## H2O + cyclo-(OSiH2OSiH2OSiH2OSiH2) → HOSiH2OSiH2OSiH2OSiH2OH transition state (gas phase), singlet path; second reactant: a molecular model of a siloxane ring of four Si; surface modeled: silica
ωB97X-D3(BJ) results
magnitude of the imaginary wavenumber: 757 cm^-1
Hirshfeld partial charge summed over the first reactant's atoms: 0.03 e